First-principles data

bare Pt(111) versus amorphous SiO2 with 4.1 OH per nm², initial uptake of bis(cyclopentadienyl)dihydridomolybdenum with no inhibitor, precursor at 10 Pa; transition-state theory on r²SCAN+rVV10 (no better than guessing on published processes) (remark: this method missed its lab check on sticking probabilities; first steps on ideal surfaces, not a film's selectivity; one patch of a glass that a learned potential made; the limits are for a further step that takes 1 s or no time; the slab has a lower form; this approach missed its lab check on selectivity; uptake on Pt(111) may be too high; uptake on SiO2 may be too high); lower limit of log_10[R_uptake(Pt(111))/R_uptake(SiO2)] at 150 °C: 0.0; lower limit of log_10[R_uptake(Pt(111))/R_uptake(SiO2)] at 250 °C: 4.7; upper bound on log10 of the uptake-rate ratio, Pt(111) to SiO2, at 150 °C: 7.5; upper bound on log10 of the uptake-rate ratio, Pt(111) to SiO2, at 250 °C: 6.9
a-Si3N4 slab terminated by NH2 (4.3 nm⁻²) and NH (4.3 nm⁻²), reaction N-H* + MoO2Cl2 → N-MoO2Cl* + HCl at a full inhibitor layer of butanoic acid (bound by nPrCOOH + NH2* → C4H7O2* + NH3; 4.3 per nm²), less one molecule per cell,, 10 Pa gas pressure, 1.16 nm² cell; transition-state theory on r²SCAN+rVV10 (remark: not checked against measurements; its edge-sharing tetrahedra may be unusually reactive; one patch of a glass that a learned potential made; the slab has a lower form; with estimated vibrations); Arrhenius E_a of the reaction from the adsorbed state at 400 °C: 1.40 eV; log10 of the attempt frequency for reaction from the adsorbed state in s⁻¹ at 400 °C: 13.2; log10(k/s⁻¹) from the adsorbed state at 400 °C: 2.7; log10(k_−1/s⁻¹) for the reverse step at 400 °C: 10.8; log10 of the reaction probability at 400 °C: -8.6
bare Ru(0001) slab, methoxo(methyl)bis(methylcyclopentadienyl)hafnium adsorbed on a full inhibitor layer of ethanol (bound by EtOH → C2H5O* + ½ H2; 5.7 per nm²), less one molecule per cell,, surface cell area 1.57 nm²; transition-state theory on optB88-vdW//r²SCAN+rVV10 (remark: not checked against measurements; with estimated vibrations); log10 k_des (k_des in s⁻¹) for desorption of the intact molecule at 150 °C: 10.0; log10 k_des (k_des in s⁻¹) for desorption of the intact molecule at 250 °C: 11.7; log10 k_des (k_des in s⁻¹) for desorption of the intact molecule at 350 °C: 12.8
gas-phase reaction [AlH2(SH)]2 → 2 AlH2(SH); ωB97M-V//PBE0-D3(BJ) (remark: not checked against measurements); 298 K dissociation enthalpy: 154.6 kJ mol⁻¹; reaction Gibbs free energy at 298 K and 1 bar: 100 kJ mol⁻¹; reaction Gibbs free energy at 500 K and 1 bar: 63 kJ mol⁻¹; reaction Gibbs free energy at 700 K and 1 bar: 27 kJ mol⁻¹
reaction Sc(MeCp)* → Sc* + (MeCp)* on Al/Sc-terminated Al3Sc(111); rev-vdW-DF2 (remark: this method puts whole depositions too far uphill); Δ_rE for separately adsorbed species: 1.30 eV
amorphous In-Ga-Zn oxide (In:Ga:Zn = 3:1:2), In atom (bonded to 5 O at 2.01 to 2.59 Å), defect-free, quenched sample 2; r²SCAN (remark: such values missed their lab check, which had only other elements; a learned potential made the glass); nuclear quadrupole interaction constant C_Q(¹¹⁵In): -321 MHz; η_Q: 0.64
bare RuAl (110) substrate, O atom (bonded to 2 H, and to Ru of the surface) of intact adsorbed H2O, 1.00 nm⁻² coverage; r²SCAN ΔSCF on r²SCAN+rVV10 geometries (remark: its lab check passed, but had no case like this); O 1s core-level binding energy (CLBE, Fermi-level reference, aligned to one measured peak): 533.57 eV
unmodified gold (111), ordered monolayer of the phosphonic acid C4H11O3P (R-PO(OH)2 → RPO3H* + ½ H2, R = butyl), 3.43 molecules/nm², 1 per cell; rev-vdW-DF2 (remark: not checked against measurements; without the herringbone reconstruction); monolayer formation energy per molecule from the uncoated substrate and the vapor (negative values favorable): -0.68 eV; SAM formation energy per area vs the unfunctionalized surface and gas-phase precursor (favorable when negative): -2.3 eV/nm²; substrate workfunction (WF) before SAM deposition: 5.46 eV
CoSi2(111) (bare, Si-Co-Si termination), reaction MoO2Cl2 → MoO2Cl* + Cl*, surface cell area 1.10 nm²; r²SCAN+rVV10 (remark: other bonds change too); Mo–Cl separation at the saddle point for the bond that breaks: 3.50 Å; lower bound on the magnitude of the imaginary vibrational frequency at the transition state: 102 cm^-1; zero-point correction to the TS energy referenced to the separated reactants: 0.06 eV
the gas-phase reaction InCl2(NHiPr) → InCl2(NH2) + propene; CCSD(T)//PBE0-D3(BJ) (remark: not checked against measurements); ΔH^‡(298 K), single step: 262.3 kJ mol⁻¹
gas-phase fragmentation of AlCl2(OH)⁺ to Cl⁺ and neutral AlCl(OH); ωB97M-V//ωB97X-D3(BJ) (remark: not checked against measurements); 0 K dissociation energy: 6.88 eV
Rh–S bond scission on electron attachment to gas-phase RhS giving Rh⁻ and neutral S; ωB97M-V//ωB97X-D3(BJ) (remark: not checked against measurements; an atom's spin-orbit lowering may be too small); reaction threshold energy from thermochemistry at 0 K: 2.56 eV
gas-phase reaction GaH2(NCO) → GaH2 + NCO; a collision-limit estimate on ωB97M-V//PBE0-D3(BJ) (remark: not checked against measurements); upper bound on log10(k∞/s⁻¹) at 200 °C: -30.9; upper bound on log10(k∞/s⁻¹) at 300 °C: -22.5; upper bound on log10(k∞/s⁻¹) at 400 °C: -16.5
wurtzite GaN with Sc on 50% of the cation sites, (0001) film at +1% biaxial strain, one quasi-random Ga24Sc24N48 cell, single domain; r²SCAN (remark: not checked against measurements); e33: 3.03 C/m²; e31: -0.56 C/m²; e15: -0.12 C/m²; clamped-film piezoelectric coefficient e31,f: -3.35 C/m²
the gas-phase dissociative ionization e⁻ + SiCl3(OMe) → SiCl3⁺ + OCH3 + 2 e⁻; ωB97M-V//ωB97X-D3(BJ) (remark: not checked against measurements); reaction threshold energy from thermochemistry at 0 K: 12.78 eV
indium gallium zinc oxide (#160), substitutional aluminum impurity at the zinc site (AlZn), ordered cell, q = +1, no phonon-electron scattering, isotropic average; PBEsol (partly with r²SCAN force constants) + T-matrix and Boltzmann transport (remark: the same calculation in r2SCAN missed its lab check on dopants that give free carriers; the defect's scattering is probably a little low; the real, disordered material conducts heat much less well); critical defect concentration for a 10% drop in κ_L at 300 K: 1.2e+20 cm^-3
isolated slab with 8 metal-atom layers built from bulk ferroelectric Pca21 HfO2 in the (011) orientation, polar direction c, strained +3% along both in-plane directions, compensating ions added per 39 Å² cell: 1 OH⁻ on the positive side, 1 H⁺ on the negative side; HSE06 on r²SCAN+rVV10 geometries (remark: not checked against measurements; sensitive to the arrangement of H; the k-mesh can miss a band edge); ionization energy at the positive polar face: 7.76 eV; ionisation potential at the negatively polarised face: 5.76 eV; depth of the conduction band minimum below the vacuum level of the positive polar face: 3.31 eV; electron affinity χ of the negatively poled surface: 1.32 eV; calculated bandgap energy (counting any surface states): 4.4 eV
bare MgO (100) substrate, surface Mg atom (bonded to 5 O, and to N of the adsorbate; 0.2 Å above the adsorbate-free surface's top heavy atom; one of 3 alike) beside intact adsorbed Ti(NMe2)4, 0.71 nm⁻² coverage; r²SCAN ΔSCF on r²SCAN+rVV10 geometries (remark: its lab check passed, but had no case like this); magnesium 2p3/2 core-electron binding energy shift (ΔCEBE) from the same level in the substrate: 0.37 eV; Mg 2p3/2 XPS shift due to initial-state effects, measured from the substrate's own peak: 0.34 eV; final-state contribution to the Mg 2p3/2 core-level shift relative to the substrate peak: 0.03 eV
amorphous MoO3 with an OH density of 4.1 nm⁻², as a model of native Mo oxide, reaction O-[C3H9Si]* + HfCl4 → O-HfCl3* + [C3H9Si]Cl at a full inhibitor layer of (dimethylamino)trimethylsilane (bound by SiMe3(NMe2) + H* → SiC3H9* + C2H7N; 2.7 per nm²), 10 Pa gas pressure, 1.46 nm² cell; transition-state theory on HSE06-D3(BJ)//r²SCAN+rVV10 (remark: not checked against measurements; an unconfirmed saddle; one patch of a glass that a learned potential made; with estimated vibrations); base-10 logarithm of the per-site net rate in s⁻¹ at 150 °C, assuming no competing reactions: -9.4; base-10 logarithm of the per-site net rate in s⁻¹ at 250 °C, assuming no competing reactions: -7.8; base-10 logarithm of the per-site net rate in s⁻¹ at 350 °C, assuming no competing reactions: -6.7
amorphous In-Ga-Zn oxide (In:Ga:Zn = 2:3:1), Ga atom (with a share of the trapped electrons; neighbours O at 1.91, 1.98, 1.98 and 2.03 Å; nearest metal In at 2.83 Å; 3.22 Å from the defect) at interstitial H (charge -1; as a hydroxyl; nearest metals Ga at 2.5 Å, Ga at 2.6 Å, Ga at 2.6 Å, In at 2.9 Å and In at 2.9 Å); LAK on r²SCAN geometries (remark: such values missed their lab check; a learned potential made the glass; it may ionize in a larger cell; metals trap two of the electrons, and in HSE06 such forms are almost never as stable as charge +1); NQCC C_Q for Ga-71: 14.5 MHz; η_Q: 0.81
the (42-61) twin boundary in WC-type WC; r²SCAN (remark: not checked against measurements; a lower structure may exist); grain boundary energy: 4.102 J/m2; ΔV/A: 0.36 Å
gallium nitride, substitutional boron impurity at the gallium site (BGa), charge +1, spin 1/2, about C3v symmetry, nucleus: N with 4 Ga at 1.94 to 1.95 Å, 2.98 Å from the atom with the most spin, mean of 3 alike; PBEsol on HSE06 geometries; isotropic hyperfine parameter A_iso of ¹⁴N: 3.06 MHz; ¹⁴N anisotropic hyperfine constant b (A∥ = a + 2b): 2.96 MHz; e²Qq/h (¹⁴N): 0.28 MHz; net spin within the atom's Voronoi cell: 0.055 electrons
reaction Ti(CH3CH(CH2)CH3)CpCl2* → TiCpCl2* + CH3CH(CH2)CH3* on Al-terminated Al3Ti(110); optB88-vdW//rev-vdW-DF2 (remark: the same calculation in rev-vdW-DF2 missed its lab check; the saddle is mainly another motion than the bond's breaking); E_TS − E_IS, with the adsorbed reactant as initial state: 0.71 eV
adsorbed TiCl4 on 4H-SiC(0001):OH with every surface Si site bearing one OH, associative (non-dissociative) adsorption at 1.02 nm⁻²; ωB97M-V//r²SCAN+rVV10 (remark: not checked against measurements; an idealized termination); electronic adsorption energy ΔE_ads, exothermic negative: -0.44 eV
decomposition of adsorbed SiI2N(C(CH3)(NCH3))(CH3) to adsorbed N,N'-dimethylacetamidinate and adsorbed SiI2 over Si-terminated NiSi2(111), Me-amd: N,N'-dimethylacetamidinate; rev-vdW-DF2 (remark: a reactant or product has no intact minimum); stretched N-Si bond length in the TS geometry (bond breaking): 2.95 Å; ν‡ (magnitude of the imaginary frequency, fixed slab): 61 cm^-1; net adsorbate charge at the transition state from Bader analysis: -0.73 e; zero-point energy correction to the forward activation energy: -0.04 eV
stack of monoclinic HfO2(001) between Ti3AlC(001) electrodes; LAK (remark: one small model of the interface); areal Bader electron transfer to the metal gate (positive = gate gains electrons): -2.55 per nm²
the reaction SiHCl3* → SiHCl2* + Cl* on Ni/Si-terminated NiSi(111); r²SCAN+rVV10//rev-vdW-DF2 (remark: the same calculation in rev-vdW-DF2 missed its lab check; a lower path, on which other bonds change too, may exist); E_TS − E_IS, with the adsorbed reactant as initial state: 0.71 eV; transition-state energy referenced to the vapor-phase reactant: 0.28 eV
aluminum antimonide, substitutional tin impurity at the antimony site (SnSb), net charge -1 per defect, number density 1 x 10^20/cm^3, scattering by free charge carriers excluded; PBEsol (partly with r²SCAN force constants) + T-matrix and Boltzmann transport (remark: the same calculation in r2SCAN missed its lab check on dopants that give free carriers; the change in the bonds probably reaches beyond the atoms calculated); average defect scattering rate of 0.5 THz phonons from mass contrast alone: 5.3e-05 ns⁻¹; average defect scattering rate of 1 THz phonons from mass contrast alone: 0.0012 ns⁻¹; average defect scattering rate of 1.5 THz phonons from mass contrast alone: 0.019 ns⁻¹; average defect scattering rate of 2 THz phonons from mass contrast alone: 0.069 ns⁻¹; average defect scattering rate of 3 THz phonons from mass contrast alone: 0.039 ns⁻¹
SiPh(OMe)3 adsorbed on amorphous SiO2 with 2.1 OSiMe3 and 2.1 OH per nm², associative (non-dissociative) adsorption at 0.69 nm⁻²; r²SCAN+rVV10 (remark: distant slab atoms move, so it may depend on the cell's size; one small patch, and a learned potential made the glass; the surface is metastable, as it has a lower form); surface preparation energy (distortion to the adsorption geometry): 0.31 eV; E(adsorbate in adsorbed geometry) − E(relaxed free adsorbate): 0.10 eV; interaction term of the adsorption energy, with adsorbate and surface in their deformed geometries: -1.34 eV; nonlocal dispersion contribution to the adsorption energy: -0.80 eV
gas-phase ion-pair formation e⁻ + Ru(MeCp)2 → Ru(MeCp)⁺ + MeCp⁻ + e⁻; B2GP-PLYP-D3(BJ)//ωB97X-D3(BJ) (remark: not checked against measurements); reaction threshold energy from thermochemistry at 0 K: 10.06 eV
product complex for the gas-phase abstraction reaction MoI4 + H → MoI3 + HI, spin quartet; ωB97X-D3(BJ); S − ΣS(free reactants) at 298 K, 1 bar: -66.7 J/(mol K); Hirshfeld fragment charge (first reactant): -0.08 e; N_α − N_β on the first reactant fragment: 3.00
Si(001) 2×1 surface without co-adsorbates, reaction CH(CH3)2* → H* + C3H6(g) (β-hydride elimination; the group's β H atom goes to a surface Si atom that is two bonds from its site) at the two atoms of one dimer (Si-CH(CH3)2 and Si-H), 2.36 nm² supercell; r²SCAN+rVV10 (remark: a state with two lone dangling bonds may have a lower, spin-polarized form); H–Si distance for the bond formed in the reaction, in the product: 1.49 Å